crystal	system	theory	remark	E_seg relative to a substitutional site in bulk Ir (negative if bound) [eV]
Co-doped Σ11 (113)[1-10] symmetric tilt grain boundary in fcc Ir	substitutional at an Ir site 2.3 Å from the GB plane, one solute per 0.86 nm²	r2SCAN meta-GGA	this method missed its lab check	0.04